DFT results

Within PBEsol ΔSCF on r²SCAN+rVV10 geometries, a surface Zr atom (bonded to 6 O, and to C of the adsorbate; 0.9 Å below the adsorbate-free surface's top heavy atom) beside intact adsorbed ZnEt2 on clean m-ZrO$_2$(-111) (adsorbed at a surface density of 0.75 × 10¹⁴ per cm²) (remark: its lab check passed, but had no case like this; its calibration, in a metal, may not carry over; less sure for a transition metal in a compound) is found to have a Zr 3d5/2 core ionization energy (relative to the vacuum level of the surface with no adsorbate, calibrated using one experimental peak) of 186.38 eV. Within rev-vdW-DF2, the band of the O-H stretch of weakly hydrogen-bonded OH bonded to two Hf (one mode per cell) at the reacting site after the step O-H* + SiH3(NSi2H6) → O-SiH3* + disilazane on hydroxylated monoclinic HfO2(-111), with 2.3 terminal OH and 2.3 bridging OH per nm² (1.3 nm² cell) (remark: such values missed their lab check in r2SCAN+rVV10; the product may have lower forms) is found to have a wave number (harmonic) of 3440 cm^-1. An O atom (bonded to 1 In, 1 Ga and 1 Zn; 3.92 Å from the defect) at an O vacancy holding two H (charge 0; as two H on metals; the missing O was bonded to 1 In, 1 Ga and 2 Zn; nearest metals Ga at 1.6 Å, Zn at 1.9 Å, In at 2.5 Å, Zn at 2.7 Å and Zn at 3.4 Å) in amorphous In-Ga-Zn oxide (In:Ga:Zn = 4:2:3) was studied in HSE06 on r²SCAN geometries (remark: such values missed their lab check; a learned potential made the glass), where its NQCC C_Q for ¹⁷O equals -4.83 MHz. A Zn atom (bonded to 4 O at 1.93 to 2.04 Å) (the lower in coupling of 2 such) in non-crystalline In–Ga–Zn oxide with [In]:[Ga]:[Zn] = 1:2:1 (pristine, quenched model 5) was studied in DFT-r2SCAN (remark: such values missed their lab check; a learned potential made the glass), where its C_Q (e²qQ/h) of ⁶⁷Zn equals 12.8 MHz and its EFG tensor asymmetry equals 0.70. the elementary step NH$_3$* → NH$_2$* + H* over Mo(321) in the presence of 1.2 adsorbed PhEt molecules per nm² (1.67 nm² cell, PhEt: ethylbenzene) was studied in rev-vdW-DF2 (remark: this method missed its lab check on clean surfaces' barriers; the clean surface's cell may differ in width), where its coverage-induced shift of the transition-state energy from its clean-surface value, both relative to the gas phase equals 0.09 eV. the reaction MoO$_2$I$_2$(g) + Si$_2$Cl$_6$(g) → MoO$_2$(SiCl$_3$)I(g) + SiCl$_3$I(g) was studied in transition-state theory with Eckart tunneling on PW6B95-D3(BJ)//ωB97X-D3(BJ) (remark: not checked against measurements; a lower saddle may exist), where its log₁₀ of the rate coefficient in cm³ molecule⁻¹ s⁻¹ at 100 °C in the high-pressure limit equals -45.3, its log₁₀ of the rate coefficient in cm³ molecule⁻¹ s⁻¹ at 200 °C in the high-pressure limit equals -39.2, its log₁₀ of the rate coefficient in cm³ molecule⁻¹ s⁻¹ at 300 °C in the high-pressure limit equals -35.1 and its log₁₀ of the rate coefficient in cm³ molecule⁻¹ s⁻¹ at 400 °C in the high-pressure limit equals -32.3. The band of the twist of CH2 bonded to C and Ru (mixed with the rock of CH2 bonded to C and Ru; the higher in wavenumber of 2 such; one mode per cell) at the reacting site after the step Ru(dmbd)(CO)3 → Ru(dmbd)(CO)2* + CO* (dmbd = 2,3-dimethylbutadiene) on bare (111)-oriented Al (simulation cell of 1.1 nm²) was studied in rev-vdW-DF2 (remark: such values missed their lab check in r2SCAN+rVV10; the product may have lower forms), where its wave number (harmonic) equals 815 cm^-1. aqueous-phase [Ag(C$_3$H$_3$O$_4$)(H$_2$O)$_2$] (distorted T-shaped, singlet, ligand bound by 1 carboxyl O, protonated at carboxyl O; ligand, in any protonation state: malonate) was studied in B3LYP-D4/C-PCM with no outer waters, where its distance from the most positive H to its bonded O atom equals 0.971 Å, its zero-point vibrational energy equals 292.6 kJ/mol and its CN of Ag equals 3. Within r²SCAN+rVV10, the band of the antisymmetric Ge-H stretch of GeH3 bonded to Ir (one mode per cell) at the reacting site after the step GeH4 → GeH3* + H* on bare (111)-oriented Ir (simulation cell of 1.0 nm²) (remark: not checked against measurements; the product may have lower forms) is found to have an absolute IR intensity A per cell (E-field perpendicular to the surface) of 0.3 km/mol. An O atom (bonded to 2 In, 1 Ga and 1 Zn; 3.85 Å from the defect) at an O vacancy (charge +2; the missing O was bonded to 2 Ga and 1 Zn; nearest metals Ga at 1.4 Å, Zn at 2.2 Å, Ga at 2.5 Å, Zn at 2.7 Å and Zn at 2.8 Å) in non-crystalline In–Ga–Zn oxide with [In]:[Ga]:[Zn] = 2:1:3 was studied in DFT-r2SCAN (remark: not checked against measurements; a learned potential made the glass; includes a lasting rearrangement of the glass; without the cell's charged background, about 0.2 eV higher per unit of positive charge; with the core hole its sign may differ), where its initial-state oxygen 1s core-electron binding energy minus its mean value in the film without defects equals 0.27 eV and its defect-induced initial-state shift in the O 1s binding energy of the same atom equals 0.25 eV. Within ωB97X-D3(BJ), the transition state of the gas-phase protolysis NbCl5 + CH3C(O)OH → Nb(CH3C(O)O)Cl4 + HCl (singlet path) is found to have an imaginary-mode wavenumber (magnitude) of 111 cm^-1 and a sum of Hirshfeld charges on the atoms of the first reactant of 0.02 e. The reaction N-W(NtBu)2(NMe2)* + N2H4 → N-W(NtBu)2(NHNH2)* + HNMe2 (co-reactant's ligand exchange; following N-H* + W(NtBu)2(NMe2)2 → N-W(NtBu)2(NMe2)* + HNMe2; the grafted W is bonded to one NH of the surface) on β-phase Si$_3$N$_4$(0001) at coverages of 6.0 NH$_2$ nm⁻² and 6.0 NH nm⁻² (simulation cell of area 1.50 nm²) was studied in r²SCAN+rVV10, where its highest occupied orbital energy E$_{HOMO}$ of the unreacted slab (vacuum level at zero) equals -4.32 eV, its vacuum-referenced LUMO level of the slab prior to the reaction equals -0.79 eV, its slab HOMO energy vs. vacuum after reaction (any gas-phase product removed) equals -4.31 eV and its energy of the slab's lowest unoccupied state relative to the vacuum level after reaction and removal of any gas-phase product equals -1.08 eV. Within r²SCAN-D4/SMD//B3LYP-D4, H$_3$PO$_4$-mediated Ta–O bond scission in the Ta$_2$O$_5$ model cluster TaO(OH)$_2$-OTaO(OH)$_2$ in water (6 additional explicit waters, etchant concentration 1 mol/L, via initial coordination of the entering group to the metal) (remark: this method missed its lab check; the change with temperature is unreliable; the metal has fewer neighbors than in many solids, so may react far more easily than its film; the metal may hold too few waters; ωB97M-V's barriers on metals are below measured ones; forms with a further bridge, which can be much lower, were left out) is found to have a log10(k$_{Eyring}$/s⁻¹) per bond at 80 °C with 1 mol/L etchant of 3.2 and a log10(k$_{Eyring}$/s⁻¹) per bond at 160 °C with 1 mol/L etchant of 4.9. Within HSE06-D3(BJ)//r²SCAN+rVV10, the reaction O-SiH2(NHtBu)* + N2O → O-SiH(NHtBu)(OH)* + N2 (oxidant's insertion; following O-H* + SiH2(NHtBu)2 → O-SiH2(NHtBu)* + tBuNH2; the grafted Si is bonded to one O of the surface) on α-cristobalite SiO$_2$(101) with a single-silanol surface concentration of 4.9 × 10¹⁴ cm⁻² (simulation cell of area 1.63 nm²) is found to have an energy of the slab's lowest unoccupied state relative to the vacuum level after reaction and removal of any gas-phase product of -1.06 eV. Mg substituting for Ni in Ni$_2$Si (space group Pnma) (most stable of the symmetry-inequivalent sites) was studied in PBEsol on r²SCAN geometries (remark: not checked against measurements), where its defect formation energy of dissolved Mg, chemical potentials fixed by bulk Mg and bulk Ni equals 1.33 eV. Within HISS, interstitial O in a non-crystalline In-Ga-Zn mixed oxide (In:Ga:Zn = 1:1:4 by moles of metal) (site hosting a peroxo group at defect charge 0, one O having Zn and In neighbors at 2.00 and 2.20 Å respectively, its partner two Zn at 1.97 and 1.99 Å) (remark: a learned potential made the glass; not checked against measurements, and a related check on crystals missed; a single hole may be bound too weakly; one site in one model; includes a lasting rearrangement of the glass; a lower form of another sort isn't counted) is found to have a correlation energy U of -0.83 eV. Within rev-vdW-DF2//r²SCAN+rVV10, the etch step F(g) → F (on the site's own Si), with the surface's Ge-Si (the named bond) parted (the first reaction of F• near the Si-Ge back bond of (*Ge)2(*SiF)SiF; Ge in place of two of the site's Si neighbours) on F-terminated Si(100)-(2×1), one F per dimer atom (cell area 1.18 nm²) (remark: not checked against measurements; its electronic state is in doubt) is found to have a ΔE from the separated reactants to the product of -4.07 eV. Within PBEsol (partly with r²SCAN force constants) + T-matrix, Fe substituting for Si in 4H-SiC (space group P6$_3$mc) (4H, hexagonal silicon site, neutral charge state) (remark: not checked against measurements; from a small supercell, whose images affect the defect strongly) is found to have a lowest phonon resonance frequency (sharp or broad resonance) in the scattering phase shifts of 6.9 THz. Within HSE06 on r²SCAN geometries, an In atom (with a share of the trapped electrons; neighbours O at 2.17, 2.21, 2.23, 2.34 and 2.37 Å; nearest metal Ga at 3.08 Å; 1.86 Å from the defect) at an O vacancy (charge 0; the missing O was bonded to 2 In and 1 Ga; nearest metals Ga at 1.5 Å, In at 1.9 Å, In at 2.4 Å, In at 3.2 Å and Ga at 3.3 Å) in amorphous oxide of In and Ga in the atomic ratio 2:1 (remark: such values missed their lab check, which had only other elements; a learned potential made the glass) is found to have a ¹¹⁵In NMR quadrupolar coupling parameter C_Q of 118 MHz and an EFG tensor asymmetry of 0.42. Ag in an interstitial position in sinoite (Si$_2$N$_2$O) (lowest-energy structure on the migration pathway) was studied in DFT-PBEsol (remark: the supercell may bias an open shell's anisotropy; not checked against measurements), where its algebraically smallest eigenvalue of P$_{ij}$, the elastic dipole tensor, in the 0 charge state (positive if the crystal expands) equals 6.7 eV, its intermediate eigenvalue of the elastic dipole tensor in charge state 0 (positive for lattice expansion) equals 7.6 eV and its elastic dipole tensor, max. principal value (q = 0, > 0 for expansion) equals 7.7 eV. Within DFT-HSE06, Al on Si's site next to Al on Si's site in HfSiO4 (space group I41/amd) (charge -1, spin 1/2, about Cs symmetry, nucleus: O with 1 Si at 1.63 Å and 2 Hf at 2.11 to 2.30 Å, 2.79 Å from the atom with the most spin, mean of 2 alike) (remark: this charge is never the stable one) is found to have an isotropic ¹⁷O HFCC of -4.74 MHz, an A$_{dip}$(¹⁷O) (A∥ = A$_{iso}$ + 2A_dip) of -5.23 MHz, a nuclear quadrupole coupling constant of ¹⁷O of 2.91 MHz, an asymmetry parameter of the electric-field-gradient (EFG) tensor of 0.89, a N↑ − N↓ in the atom's Voronoi cell of 0.027 electrons and a s-orbital spin population in the atom's PAW sphere of 0.001 electrons. Within DFT-r2SCAN, an O atom (bonded to 1 In and 3 Zn; 3.43 Å from the defect) (the lower in shift of 2 such) at an O vacancy holding one H (charge -1; as H on metal; the missing O was bonded to 1 In and 2 Zn; nearest metals Zn at 1.7 Å, In at 1.9 Å, Zn at 2.0 Å, Zn at 3.1 Å and Zn at 3.4 Å) in amorphous oxide of In and Zn in the atomic ratio 1:1 (remark: not checked against measurements; a learned potential made the glass; it may ionize in a larger cell; metals trap two of the electrons, and in HSE06 such forms are almost never as stable as charge +1; without the cell's charged background, about 0.2 eV higher per unit of positive charge; with the core hole its sign may differ) is found to have an initial-state oxygen 1s core-electron binding energy minus its mean value in the film without defects of -0.16 eV and a defect-induced initial-state shift in the O 1s binding energy of the same atom of -0.16 eV. SiF$_4$ adsorbate on a clean GaN(10-10) substrate (adsorbed as the whole molecule, 1.01 per square nanometre) was studied in rev-vdW-DF2//r²SCAN+rVV10 (remark: not checked against measurements; partly dissociated, with a bond stretched by over 18%), where its adsorption energy, negative when adsorption is favourable equals -2.02 eV. An O atom (bonded to 2 Ga and 1 Zn; 2.97 Å from the defect) at interstitial H (charge -1; as a hydroxyl; nearest metals Ga at 2.4 Å, Ga at 2.5 Å, Ga at 2.6 Å, Ga at 2.6 Å and Ga at 2.9 Å) in amorphous oxide of Ga and Zn in the atomic ratio 5:1 was studied in DFT-r2SCAN (remark: such values missed their lab check; a learned potential made the glass; metals trap two of the electrons; includes a lasting rearrangement of the glass), where its NQCC C_Q for ¹⁷O equals 5.53 MHz and its EFG tensor asymmetry equals 0.66.